SevenNet-l3i5 (machine-learned potential) gives Zn₂HfZrO₆ (R3) a mixing energy relative to ZnZrO₃ and ZnHfO₃ in the R3c structure of 0.072 meV/atom.